Simulation summary

trigonal Lu2O2S (No. 164), neutral S-site vacancy (VS), relative to the pure elements, supercell of 30 atoms by PBEsol => defect formation energy 4.61 eV
Ba2PdAuAl4 (Amm2), neutral Ba vacancy (19-fold site), 32-atom cell, from the pure elements by PET-OMat-S (machine-learned potential) => defect formation energy 1.90 eV
trigonal PdCaSeO6 (No. 149), neutral H in an interstitial position (H_i), relative to the pure elements, supercell of 27 atoms by PBEsol => defect formation energy -0.13 eV
tetragonal AgPd3Hf2 (No. 99), neutral C in an interstitial position (C_i), relative to the pure elements, supercell of 24 atoms by r2SCAN => defect formation energy 1.24 eV